Calculated properties

compound, space group, functional, unit cell dimension a [angstrom], c lattice constant [angstrom]
CSi₃, R3m, PBEsol, 3.300, 18.03